DFT-r2SCAN run on hexagonal BaZn(CO3)F2 (#176) finished: constant-volume specific heat (Cv, 298 K) = 0.488 J/g·K
r²SCAN+U run on orthorhombic MgFeScO4 (#74) finished: constant-volume specific heat (Cv, 298 K) = 0.694 J/g·K
r²SCAN+rVV10 run on monoclinic NaSbF4 (#14) finished: constant-volume specific heat (Cv, 298 K) = 0.591 J/g·K
DFT-r2SCAN run on monoclinic ZnSeF (#5) finished: constant-volume specific heat (Cv, 298 K) = 0.416 J/g·K
r²SCAN+rVV10 run on BiAsTeSe2 (R3m) finished: constant-volume specific heat (Cv, 298 K) = 0.214 J/g·K
DFT-r2SCAN run on β-ZnMoO4 finished: constant-volume specific heat (Cv, 298 K) = 0.496 J/g·K
r²SCAN+U run on monoclinic BaCo3O6 (#12) finished: constant-volume specific heat (Cv, 298 K) = 0.429 J/g·K
DFT-r2SCAN run on CaInF3 (R3m) finished: constant-volume specific heat (Cv, 298 K) = 0.537 J/g·K
r²SCAN+rVV10 run on Sn2S3 (P21/m) finished: constant-volume specific heat (Cv, 298 K) = 0.347 J/g·K
r²SCAN+rVV10 run on orthorhombic La2MgS4 (#62) finished: constant-volume specific heat (Cv, 298 K) = 0.374 J/g·K
r²SCAN+U run on tetragonal Rb2MnF4 (#139) finished: constant-volume specific heat (Cv, 298 K) = 0.535 J/g·K
DFT-r2SCAN run on triclinic CsH3P2O6 (#2) finished: constant-volume specific heat (Cv, 298 K) = 0.560 J/g·K
r²SCAN+rVV10 run on monoclinic CsAuCl4 (#15) finished: constant-volume specific heat (Cv, 298 K) = 0.298 J/g·K
DFT-r2SCAN run on rhombohedral Mg3TeO6 (#146) finished: constant-volume specific heat (Cv, 298 K) = 0.603 J/g·K
DFT-r2SCAN run on chalcopyrite BeSnN2 finished: constant-volume specific heat (Cv, 298 K) = 0.417 J/g·K
DFT-r2SCAN run on alpha-NbO(PO4) finished: constant-volume specific heat (Cv, 298 K) = 0.559 J/g·K